Simulation summary

Calculations on the sodium-indium pair (Na_Cd–In_Cd) in CdTe (in the q = 0 charge state) with DFT (r2SCAN) yield a Bader atomic charge at a single Te site (distance to defect centre: 5.0 Å) of -0.73 e, a Cd Bader charge (mean of 2 atoms, 6.1 Å from defect centre) of 0.61 e, a Cd Bader charge (mean of 2 atoms, 6.2 Å from defect centre) of 0.60 e and a Bader atomic charge at a single Cd site (distance to defect centre: 7.0 Å) of 0.61 e.

Calculations on hexagonal MoTe2 in P6_3/mmc (2H structure) with r2SCAN+rVV10 yield a Te Bader charge in its TeMo_3 coordination unit of -0.32 e and a Mo Bader charge in its MoTe_6 coordination unit of 0.64 e.